Simulation summary

We ran r²SCAN+rVV10 on a surface Mo atom (bonded to 10 Mo, and to Si of the adsorbate; 0.1 Å above the adsorbate-free surface's top heavy atom) beside the adsorbed product of the step SiH3* → SiH2* + H* (earlier: SiH4 dissociates at its bond to H) on pristine Mo(110) (adsorbed at an areal density of 0.89/nm²) (remark: the product may have lower forms) and found that its lower end of the Mo–Mo bond-length range is 2.66 Å, its length of the longest molybdenum–molybdenum bond is 3.18 Å and its r(Mo_surf–Si_ads) is 3.04 Å.